With transition-state theory on r2SCAN+rVV10, we obtain for the reaction [C2HN3]H* + RuO4 → [C2HN3]ORuO2(OH)* at a full inhibitor layer of 1,2,4-triazole (bound by triazole + OH* → C2H2N3* + H2O; 3.4 per nm²), less one molecule per cell, on amorphous SiO2 with 4.1 OH per nm² (1.45 nm² cell, gas at 10 Pa) (remark: not checked against measurements; from a constrained structure, not a true saddle; one patch of a glass that a learned potential made; the slab has a lower form; with estimated vibrations) a log10 of the net rate per site in s⁻¹, ignoring competing reactions (150 °C) of -6.0, a log10 of the net rate per site in s⁻¹, ignoring competing reactions (250 °C) of -4.9 and a log10 of the net rate per site in s⁻¹, ignoring competing reactions (350 °C) of -4.1.